{"formula": "IrMoO4", "sg": "Cmmm", "case": "P = 15 GPa", "xc": "PBE", "remark": "not the ground state", "total density of states (TDOS) at EF [states/eV per atom]": 0.350, "spin polarization ratio near the Fermi energy [%]": 23.13, "largest single-site spin moment (m_max) [Bohr magnetons]": 0.546}
{"formula": "V2CO", "sg": "R-3m", "xc": "WC", "total density of states (TDOS) at EF [states/eV per atom]": 0.513, "mean Fermi velocity ⟨vF⟩ [10⁵ m/s]": 4.247}
{"formula": "SrNbO3", "sg": "Imma", "xc": "PBEsol", "total density of states (TDOS) at EF [states/eV per atom]": 0.269}
{"formula": "NbZrCN", "sg": "P4/mmm", "case": "at 16 GPa", "xc": "WC", "total density of states (TDOS) at EF [states/eV per atom]": 0.329, "mean Fermi velocity ⟨vF⟩ [10⁵ m/s]": 8.291}
{"formula": "ZrPbS", "sg": "P4/nmm", "xc": "PBEsol", "remark": "doubtful", "total density of states (TDOS) at EF [states/eV per atom]": 0.374}
{"formula": "nickel (Ni)", "sg": "P63/mmc", "lab value": "Ni (fcc, Fm-3m): ordered moment 0.6 μB (for Ni, 0 K, neutron diffraction)", "xc": "r2SCAN", "total density of states (TDOS) at EF [states/eV per atom]": 1.339, "mean Fermi velocity ⟨vF⟩ [10⁵ m/s]": 2.616, "spin polarization ratio near the Fermi energy [%]": -77.57, "largest single-site spin moment (m_max) [Bohr magnetons]": 0.818}
{"formula": "WPb2", "sg": "P6422", "xc": "PBE", "total density of states (TDOS) at EF [states/eV per atom]": 0.808, "isotropic shear modulus μ (Hill approximation) [GPa]": 30.50, "aggregate Young's modulus Y (VRH) [GPa]": 82.44, "stiffness matrix element C11 [GPa]": 116.6, "stiffness matrix element C12 [GPa]": 63.48, "stiffness matrix element C13 [GPa]": 79.81}
{"formula": "CsNa4", "sg": "Immm", "xc": "r2SCAN", "remark": "doubtful", "total density of states (TDOS) at EF [states/eV per atom]": 0.571}
{"formula": "NiSiN2", "sg": "P3m1", "case": "+3% shear, axes [11-20] and [0001]", "xc": "PBE", "total density of states (TDOS) at EF [states/eV per atom]": 0.601, "mean Fermi velocity ⟨vF⟩ [10⁵ m/s]": 2.528}
{"formula": "Gd3CeO4", "sg": "Amm2", "case": "at 10 GPa", "xc": "PBE", "total density of states (TDOS) at EF [states/eV per atom]": 0.795, "spin polarization ratio near the Fermi energy [%]": -19.86, "largest single-site spin moment (m_max) [Bohr magnetons]": 6.808}
{"formula": "hexagonal molybdenum monophosphide", "xc": "PBE", "total density of states (TDOS) at EF [states/eV per atom]": 0.379, "mean Fermi velocity ⟨vF⟩ [10⁵ m/s]": 6.336}
{"formula": "TaMoS2Se2", "sg": "P3m1", "xc": "SCAN", "total density of states (TDOS) at EF [states/eV per atom]": 0.469}
{"formula": "TiV3O6", "sg": "R3", "case": "biaxial ε∥ = +0.5%, (0001) plane", "xc": "PBEsol", "total density of states (TDOS) at EF [states/eV per atom]": 0.586, "spin polarization ratio near the Fermi energy [%]": 36.12, "largest single-site spin moment (m_max) [Bohr magnetons]": 1.230, "strain energy [meV atom⁻¹]": 0.461, "average in-plane normal stress (+ tensile, − compressive) [GPa]": 1.467}
{"formula": "SiTi", "sg": "Fm-3m", "xc": "r2SCAN", "total density of states (TDOS) at EF [states/eV per atom]": 0.219, "mean Fermi velocity ⟨vF⟩ [10⁵ m/s]": 3.521}
{"formula": "RuRh", "sg": "P2/m", "xc": "rev-vdW-DF2", "total density of states (TDOS) at EF [states/eV per atom]": 1.093}
{"formula": "CuZn3O4", "sg": "P3m1", "xc": "PBEsol", "total density of states (TDOS) at EF [states/eV per atom]": 0.418, "spin polarization ratio near the Fermi energy [%]": -41.19, "largest single-site spin moment (m_max) [Bohr magnetons]": 0.227}